Simulation summary

When Cl2 Hg1 Pb2 S2 (C2/m) is calculated with r2SCAN, the volume is 30 Å³ per atom.
When Cd1 Hg4 Mg1 S6 (Cm) (uniaxially strained by +1.6% along [100]) is calculated with HSE06, the volume is 26 Å³ per atom.
We ran PET-OMat-S (machine-learned potential) on Co1 In3 Pd4 (P2/m) ((001)-plane biaxial strain: -0.8%) and found that its volume is 17 Å³ per atom.
When N2 Nb1 O4 Sr2 Ta1 (I4) is calculated with HSE06, the volume is 13 Å³ per atom.
When In1 Pd6 V1 (P4/mmm) is calculated with r2SCAN+rVV10, the volume is 15 Å³ per atom.
We ran PET-MAD-S 1.6 (machine-learned potential) on ordered Sc₀.₂₅In₀.₇₅N (P4̄3m) and found that its volume is 15 Å³ per atom.
We ran PET-OMAD-S (machine-learned potential) on Cu4ZnHgSn2Se6Te2 (Cm) (-3% uniaxial strain along [010]) and found that its volume is 24 Å³ per atom.
We ran PET-MAD-S 1.6 (machine-learned potential) on C1 Hf2 Se1 (P6₃/mmc) ((0001)-plane biaxial strain: +1.6%) and found that its volume is 16 Å³ per atom.